{"compound": "MnSi on β-Ga2O3(100)", "method": "r2SCAN with HSE06 band edges", "remark": "this method failed its lab check", "n-type Schottky barrier [eV]": 0.35, "p-type Schottky barrier [eV]": 3.84}
{"compound": "Ta3B4/CdZnTe2(001) Schottky contact", "method": "r2SCAN with HSE06 band edges", "remark": "this method failed its lab check", "n-type Schottky barrier [eV]": 0.93, "p-type Schottky barrier [eV]": 0.55}
{"compound": "Fe(110)/litharge-structured SnO(001)", "method": "r2SCAN+rVV10 with HSE06 band edges", "n-type Schottky barrier [eV]": -0.22}
{"compound": "In(101) on AlN(11−20) (wurtzite structure)", "method": "r2SCAN+rVV10 with HSE06 band edges", "n-type Schottky barrier [eV]": 2.62}
{"compound": "Ni(001) on BN(110) (zinc blende structure)", "method": "r2SCAN+rVV10 with HSE06 band edges", "n-type Schottky barrier [eV]": 3.10}
{"compound": "Au(111)/In2O3(11−20) (corundum type)", "method": "r2SCAN+rVV10 with HSE06 band edges", "n-type Schottky barrier [eV]": -0.08}
{"compound": "fluorite-type NiSi2(110)/cubic TiPtGe(110) contact", "method": "r2SCAN+rVV10 with HSE06 band edges", "remark": "this method failed a lab check: a barrier's change between two metals on one substrate", "n-type Schottky barrier [eV]": 0.86, "p-type Schottky barrier [eV]": 0.64}
{"compound": "a-InPO4/GaN interface", "method": "r2SCAN with hybrid band edges", "remark": "a learned potential made the glass; this method failed a lab check: barrier for electrons", "CBO (barrier for electrons) [eV]": 0.87}
{"compound": "cubic LuPd(110)/tetragonal YPO4(110) contact", "method": "r2SCAN+rVV10 with HSE06 band edges", "remark": "this method failed a lab check: a barrier's change between two metals on one substrate", "n-type Schottky barrier [eV]": 2.40, "p-type Schottky barrier [eV]": 5.47}
{"compound": "TiSi/Si(110) Schottky contact, with segregated Sb", "method": "r2SCAN with HSE06 band edges", "remark": "this method failed its lab check", "n-type Schottky barrier [eV]": 0.38, "p-type Schottky barrier [eV]": 0.74}
{"compound": "Pd3Sn/SiGe(001) Schottky contact", "method": "r2SCAN with HSE06 band edges", "remark": "this method failed its lab check", "n-type Schottky barrier [eV]": 0.71, "p-type Schottky barrier [eV]": 0.32}
{"compound": "Ti3Au on β-Ga2O3(001)", "method": "r2SCAN with HSE06 band edges", "remark": "this method failed its lab check", "n-type Schottky barrier [eV]": -0.20, "p-type Schottky barrier [eV]": 4.39}
{"compound": "Mo8P5/GaAs(001) Schottky contact", "method": "r2SCAN with HSE06 band edges", "remark": "this method failed its lab check", "n-type Schottky barrier [eV]": 0.81, "p-type Schottky barrier [eV]": 0.41}
{"compound": "VZn3/AlN(000-1) Schottky contact", "method": "r2SCAN with HSE06 band edges", "remark": "this method failed its lab check", "n-type Schottky barrier [eV]": 3.27, "p-type Schottky barrier [eV]": 2.34}
{"compound": "V3Pt/Ge(110) Schottky contact", "method": "r2SCAN with HSE06 band edges", "remark": "this method failed its lab check", "n-type Schottky barrier [eV]": 0.51, "p-type Schottky barrier [eV]": 0.14}
{"compound": "Pm-3m HoHg(110) on P-3m1 MgCl2(0001)", "method": "r2SCAN+rVV10 with HSE06 band edges", "remark": "this method failed a lab check: a barrier's change between two metals on one substrate; 4f levels left out", "n-type Schottky barrier [eV]": 0.97, "p-type Schottky barrier [eV]": 6.03}
{"compound": "Co2Si/Si(111) Schottky contact, with segregated S", "method": "r2SCAN with HSE06 band edges", "remark": "this method failed its lab check", "n-type Schottky barrier [eV]": 0.62, "p-type Schottky barrier [eV]": 0.50}
{"compound": "NiSi2(110) contact to Si(110) with antimony substituted for silicon at the interface", "system": "1.59×10¹⁴ cm⁻²", "method": "HSE06", "remark": "a nearly equal site gives another shift; an idealized interface; the same calculation in r2SCAN failed its lab check", "n-type Schottky barrier height [eV]": 0.32, "Schottky barrier height to p-type material, φBp [eV]": 0.83}
{"compound": "Ti3AlC2 on AlN(0001)", "method": "r2SCAN with HSE06 band edges", "remark": "this method failed its lab check", "n-type Schottky barrier [eV]": 3.17, "p-type Schottky barrier [eV]": 2.43}
{"compound": "β′-NbRu(101)/cubic Si(110) contact", "method": "r2SCAN+rVV10 with HSE06 band edges", "remark": "this method failed a lab check: a barrier's change between two metals on one substrate", "n-type Schottky barrier [eV]": 0.46, "p-type Schottky barrier [eV]": 0.65}
{"compound": "Cmcm ZrSi2(010) on Pna21 MgSiN2(010)", "method": "r2SCAN+rVV10 with HSE06 band edges", "remark": "this method failed a lab check: a barrier's change between two metals on one substrate", "n-type Schottky barrier [eV]": 2.44, "p-type Schottky barrier [eV]": 3.15}
{"compound": "CaAl2 on β-Ga2O3(100)", "method": "r2SCAN with HSE06 band edges", "remark": "this method failed its lab check", "n-type Schottky barrier [eV]": 0.07, "p-type Schottky barrier [eV]": 4.12}
{"compound": "tetragonal CoPt(001)/cubic SrTiO3(100) contact", "method": "r2SCAN+rVV10 with HSE06 band edges", "remark": "this method failed a lab check: a barrier's change between two metals on one substrate", "n-type Schottky barrier [eV]": 0.67, "p-type Schottky barrier [eV]": 2.67}
{"compound": "type-B CoSi2 contact on Si(111), CoSi2(111)∥Si(111), with Sn dopant atoms on interfacial Si sites", "system": "1.95×10¹⁴ cm⁻²", "method": "HSE06", "remark": "an idealized interface; the same calculation in r2SCAN failed its lab check", "n-type Schottky barrier height [eV]": 0.62, "Schottky barrier height to p-type material, φBp [eV]": 0.54}